Simulation summary

1. lithium sulfide (LiS) (space group P63/mmc), (0001) in-plane biaxial strain of +1.5%: MN15 computed lowest direct bandgap 4.549 eV
2. SeBr3 (space group Cm), same cell size and shape as TeBr3: HSE06+D3 computed E_gap 2.29 eV
3. Heusler ZrCo2Al: DFT-PBEsol E_f -0.55 eV/atom
4. CaTl2Se2O8 (space group R-3m): optB88-vdW (remark: doubtful: it includes the strain energy of another functional's geometry) E_f -1.34 eV/atom
5. ilmenite-type ZnSnO3, uniaxial ε_[0001] = +1%, ε⊥ = 0: DFT-PBEsol hole conductivity effective mass (directional harmonic mean) 2.462 m0, elastic strain energy 0.589 meV per atom, applied uniaxial stress (σ > 0 for tension) 2.098 GPa
6. VSi2C3 (space group Cmc21): DFT-r2SCAN mass per unit volume 3.655 g/cc, average nearest-neighbor distance 1.896 Å, lattice parameter a 3.115 Å, b 16.64 Å, length of lattice vector c 5.019 Å, mean distance d_avg of the 4 nearest atoms from the V site 1.984 Å
7. chromium vanadium molybdenum nitride (CrV2MoN4) (space group P-3m1): DFT (LDA) near-Fermi-level density of states (DOS, window half-width ≈ 0.2 eV) 0.396 states/eV per atom
8. C8H8O2Te2 (space group P-1), P = 6 GPa: HLE17 near-Fermi-level density of states (DOS, window half-width ≈ 0.4 eV) 0.087 states/eV per atom
9. LaY5Sb6 (space group C2/m): AM05 (remark: doubtful: it includes the strain energy of another functional's geometry) E_f -1.19 eV/atom
10. magnesium indium oxide (Mg2InO4) (space group I4/mmm): MACE-MPA-0 (machine-learned potential) E_f -1.56 eV/atom
11. Ti3VC2N2 (space group R-3m): N12 atomic volume 9.1 Å³ per atom
12. Ge3SSe3Te2 (space group P3m1): rev-vdW-DF2 atomic volume 23.7 Å³ per atom
13. copper zinc oxide (CuZnO2) (space group P3m1), +2% axial strain in the [1-100] direction: DFT-PBEsol (remark: doubtful) applied uniaxial stress (σ > 0 for tension) 1.979 GPa
14. Ni2FeGaN (space group P4/mmm): DFT-HSE06 polycrystalline transverse sound velocity 3.188 km/s, Debye temperature from elastic constants 477.9 K
15. Ti-Ru-Al compound TiRuAl5 (space group P4/mmm), (001) in-plane biaxial strain of -3%: DFT-r2SCAN lattice parameter a 3.990 Å, length of lattice vector c 6.768 Å, mass per unit volume 4.373 g/cc, average nearest-neighbor distance 2.549 Å, min. Ru–1NN distance 2.447 Å, d_max from Ru to its first coordination shell 2.447 Å
16. calcium titanium aluminum oxide (Ca3TiAl2O9) (space group P-3m1): TPSS near-Fermi-level density of states (DOS, window half-width ≈ 0.4 eV) 0.448 states/eV per atom
17. Cd5SnS5Se (space group Cm), same cell size and shape as Cd5ZnS5Se: GLLB-SC hole conductivity effective mass (directional harmonic mean) 1.875 m0
18. Mg-Zn-La-In compound MgZnLa2In2 (space group Immm): r2SCAN+SOC computed E_gap 0.00 eV
19. theta-Al2O3, +1.12% shear deformation between [100] and [010]: DFT-r2SCAN hole conductivity effective mass (directional harmonic mean) 4.033 m0, elastic strain energy 0.503 meV per atom, shearing stress 1.502 GPa
20. C4H20B4I2N2O6 (space group P-1), at 3 GPa: DFT (LDA) (remark: doubtful) conduction-band effective mass 8.79 m0
21. yttrium nickel oxide (Y2NiO4) (space group Cmce): PBE+U maximum site-projected spin moment 1.720 μ_B
22. Rh-Co-Al compound Rh4CoAl5 (space group P4/mmm): DFT-PBEsol c13 139.4 GPa, c33 349.0 GPa, c44 124.4 GPa, maximum site-projected spin moment 0.331 μ_B, Poisson's ratio from the Hill-averaged bulk and shear moduli 0.268, longitudinal sound velocity vl (polycrystalline) 6.769 km/s
23. Mo2ReS4Se2 (space group Cm), +0.75% biaxial strain in the (001) plane: rev-vdW-DF2 atomic volume 18.8 Å³ per atom
24. cadmium zinc selenide (CdZn7Se8) (space group P3m1): MACE-MPA-0 (machine-learned potential) atomic volume 24.5 Å³ per atom
25. vanadium nickel silicide (VNiSi3) (space group P2/m): DFT-PBEsol mass per unit volume 4.711 g/cc, average nearest-neighbor distance 2.244 Å, lattice parameter a 3.796 Å, b 3.542 Å, length of lattice vector c 10.34 Å, angle between the a and c axes of the conventional cell 100.6 °
26. Sc2Co3Fe (space group P63/mmc): SevenNet-l3i5 (machine-learned potential) atomic volume 13.7 Å³ per atom
27. Ga3BN3P (space group Cm), P = 3 GPa: PET-OMat-S (machine-learned potential) atomic volume 11.8 Å³ per atom
28. C26H16O2 (space group P21/c), (010) in-plane biaxial strain of +2%: B1WC computed E_gap 2.71 eV
29. Ca2Mg2AgAu3Zn2 (space group C2): MACE-MPA-0 (machine-learned potential) atomic volume 21.3 Å³ per atom
30. Y-Mn-In compound YMnIn (space group C2/m): r2SCAN+rVV10 near-Fermi-level density of states (DOS, window half-width ≈ 0.2 eV) 0.601 states/eV per atom
31. W3MoO12 (space group Pmm2), +0.5% biaxial strain in the (010) plane: HSE06@PBE computed E_gap 1.99 eV
32. PoSe3 (space group Im-3m), +2.25% biaxial (001) strain at constant perpendicular cell length: PET-MAD-S 1.6 (machine-learned potential) elastic strain energy 11.78 meV per atom, avg. in-plane stress (+ = tension) 3.042 GPa